crystal	space group	case	method	remark	result
CO2	P3221	(0001) surface, 6.1 Å film	PBE	-	ionization energy 9.2 eV
Na<sub>3</sub>LiH<sub>8</sub>N<sub>4</sub>	C2	-	PBEsol	-	energy of formation -0.4 eV/atom
rocksalt titanium mononitride	Fm-3m	neutral N vacancy defect, nitrogen-rich, 32 atoms/cell	PBE	-	defect formation energy 2.6 eV
Mo<sub>5</sub>As<sub>4</sub>	I4/m	(110)-oriented surface, 13.5 Å thin film	r²SCAN	doubtful: it includes the strain energy of another functional's geometry	surface energy 1.1 J/m2
HfZrTi<sub>2</sub>Si<sub>8</sub>	Cm	-	r²SCAN	-	density of states within about 0.4 eV of the Fermi level 0.258 states/eV per atom; energy of mixing from HfTiSi4 and ZrTiSi4 in the Amm2 structure 0.345 meV/atom
In<sub>3</sub>Al<sub>3</sub>SbP<sub>5</sub>	Cm	-	LDA	-	mean distance from Sb to its 4 nearest neighbours 2.664 Å; mean distance from P to its 4 nearest neighbours 2.455 Å
TiIrBr6	C2	-	r2SCAN+rVV10	doubtful: the run may have ended in a false, metastable or unconverged electronic or spin state	calculated band gap 0.0 eV
MnNiTe<sub>2</sub>	P-3m1	(10-10)-oriented surface, 6.9 Å thin film	MS2	doubtful: it includes the strain energy of another functional's geometry	surface energy 0.4 J/m2